Simulation summary

AuB (gold boride) (P4/nmm), keeping the IrB lattice
functional: AM05
D(E) averaged from about 0.2 eV below to about 0.2 eV above EF: 0.317 states/eV per atom

Ca2NI (P6_3/mmc), biaxial ε∥ = +2%, (10-10) plane
functional: HSE06
calculated band gap Eg: 3.29 eV